PBEsol+DMFT gives L21 Fe2TiSi a largest persistent d-electron local moment in the paramagnet of 0.034 μ_B and a largest instantaneous d-shell magnetic moment of 1.594 μ_B.
PBEsol predicts that ZrCu3LiTe4 (P-43m) (+2.4% shear deformation between [001] and [110]) has a 50th-percentile optical transition energy of 3.670 eV, an energy difference ΔE with respect to the unstrained lattice of 0.647 meV atom⁻¹ and a shear component of the stress tensor of 0.339 GPa.
HSE06+D3 predicts that P2O5 (P6_3/mmc) (remark: doubtful) has a hole eff. mass (directional harmonic avg.) of 1.894 m0.
LDA (VWN) predicts that Os2Pu (Fd-3m) has a net magnetic moment μ of 1.43 μ_B/atom.
PBEsol+DMFT predicts that Mn5Si2 (C2/m) has a largest persistent d-electron local moment in the paramagnet of 1.702 μ_B, a largest instantaneous d-shell magnetic moment of 2.523 μ_B and a quasiparticle mass renormalisation of 3.207.
PBEsol gives Hg2SnPb2Se5 (I4mm) an E_f of -0.32 eV/atom.
PBEsol gives Ni3Co3Fe (P6_3/m) ((0001) plane strained biaxially by -2.4%) a lattice constant a of 6.357 Å, a lattice constant c of 4.040 Å, a volumetric mass density of 9.601 g/cc, a mean NN distance of 2.384 Å, a shortest center-to-vertex distance in the Co coordination polyhedron of 2.371 Å and a maximum first-shell bond length around cobalt of 2.458 Å.
r2SCAN gives Hf6MnAsP (P-6) (spins ferromagnetic) (remark: doubtful) a largest single-site spin moment (m_max) of 1.865 μ_B.
PBEsol predicts that TiMoRu2 (P4/mmm) (-1.6% biaxial strain in the (100) plane) has a Fermi-surface average of vF of 4.217 10⁵ m/s, an energy difference ΔE with respect to the unstrained lattice of 11.14 meV atom⁻¹ and a mean biaxial stress (tension positive) of -7.673 GPa.
r2SCAN predicts that ZrTa3CrN5 (R3m) has a spin polarization around the Fermi energy of 12.98 %.
LDA predicts that Pt2Ti2S6TeSe (P1) (remark: doubtful: it includes the strain energy of another functional's geometry) has an E_f of -0.99 eV/atom.
rSCAN gives BiCuSeTe (R-3m) (remark: doubtful: it includes the strain energy of another functional's geometry) an E_f of -0.20 eV/atom.
SevenNet-0 (machine-learned potential) predicts that Al6RuCo (R3m) has an atomic volume of 15.1 Å3/atom.
r2SCAN gives NiCo3W2Si6 (R3m) a calculated band gap of 0.00 eV.
BEEF-vdW gives GaIn6As6Sb (R3m) an atomic volume of 30.4 Å3/atom.
SCAN+rVV10 gives Zn3Sc2Si (Fmmm) a density of states within about 0.4 eV of the Fermi energy of 0.508 states/eV per atom.
r2SCAN+SOC gives VBiO3 (Pm-3m) (on the lattice of AlBiO3) a density of states within about 0.2 eV of the Fermi energy of 0.602 states/eV per atom, a largest single-site spin moment (m_max) of 1.443 μ_B and a maximum absolute local orbital moment of 0.068 μ_B.
PET-OMat-S (machine-learned potential) gives BeCP2 (I-42d) a c44 of 17.02 GPa, a νH of 0.304, a polycrystalline longitudinal sound velocity of 5.755 km/s, a polycrystalline shear wave velocity of 3.052 km/s and a Debye characteristic temperature from elastic data of 378.3 K.
r2SCAN gives Fe2AgSbTe4 (I-42m) (remark: not the ground state) a bulk modulus K of 28 GPa.
LDA gives In2PbO4 (Fd-3m) (lattice parameters set to CaIn2O4 values) a calculated band gap of 2.13 eV.
HSE06 predicts that PbSnCs2Se6 (P1) (biaxially strained by +2% in the (001) plane, cell otherwise fixed) (remark: doubtful: it relaxed to a cell whose proportions differ from the given one's by over 8%) has an average electron effective mass of 0.84 m0.
HSE06 gives NbTaAg2O6 (R3) an E_f of -2.01 eV/atom.
WC gives Fe5Hf (F-43m) ((001) plane strained biaxially by -2%) a net magnetic moment μ of 1.58 μ_B/atom.
HSE06 gives Zn5SeTe4 (I-4m2) an E_f of -0.66 eV/atom.